Cu3RuO6 (space group R-3) by r2SCAN+DMFT at 600 K → resistivity's change with a tenth of the assumed scattering rate 10 %, paramagnet's electronic thermal conductivity at 600 K by DMFT 4.6 W/(m K), paramagnet's power factor at 600 K by DMFT 1.6 μW/(cm K²)